## Ba3 In1 N1 (space group C2/m)
rev-vdW-DF2 results
V/N: 35 A^3/atom

## Ba2 O7 Ta2 (space group Cmcm)
r²SCAN results
V/N: 15 A^3/atom